Calculated properties

LDA gives Sb on the S site (site 1 of 2) in a sheet of ZrTiSnS6 (1 in 24) (remark: doubtful: it includes the strain energy of another functional's geometry) a substitution energy E_sub of 1.62 eV.
PBEsol predicts that Ni substituting for Rh in RhCoCuAl3 [C2] (1 in 4) has a substitution energy E_sub of 0.76 eV.
PBEsol gives Ta on the Zr site (site 1 of 4) in HfZr4MoN6 [P3m1] (1 in 16) a substitution energy E_sub of 1.09 eV.
rMS-RPBEl gives Pt substituting for Ag in Au5Ag [P-6m2] (1 in 4) (remark: doubtful: it includes the strain energy of another functional's geometry) a substitution energy E_sub of 0.24 eV.